Computed values

Compound  Space group  System  lab value  Method  Remark  Result
In7GaV8O28  C2  -  -  r2SCAN+U  the magnetic order is undecided  maximum local moment m_max 1.18 Bohr magnetons; volume magnetization μ0M 0.16 T; E(lowest non-FM order) − E(FM) 0.0 meV per magnetic atom
Na2Rh12Si7  P-6  -  -  r2SCAN  -  root mean square Fermi velocity 1.86 10⁵ m/s; Drude plasma frequency for E ∥ a 1.74 eV; plasma frequency along the b axis 1.74 eV; c-axis plasma frequency 1.70 eV
Ta8Zn  I4/mmm  -  -  r2SCAN  -  density ρ 15.86 g/cm³; signed distance to the hull of all other phases (positive above) 51 meV per atom; energy of cohesion 7.17 eV atom⁻¹; electronic DOS g(EF) 0.89 per eV per atom
Fe₄Rh₃(311) surface  C2/m  -  -  r2SCAN  -  surface energy 2.19 J/m²
La₂BiO₂  I4/mmm  neutral vacancy on the O sublattice (VO)  -  r2SCAN  -  change in total supercell magnetisation on introducing a vacancy 0.00 Bohr magnetons
Ba2SbH  P4/nmm  -  -  r2SCAN+rVV10  -  formation energy -1.12 eV atom⁻¹
AuBi  P6₃/mmc  -  -  r2SCAN+rVV10  -  density ρ 13.37 g/cm³; signed distance to the hull of all other phases (positive above) -1 meV per atom; energy of cohesion 3.18 eV atom⁻¹; electronic DOS g(EF) 0.41 per eV per atom
rhombohedral Bi₂Se₃  -  -  formation enthalpy -139.95 kJ/mol, or -0.2901 eV/atom  r2SCAN  -  formation energy -0.43 eV atom⁻¹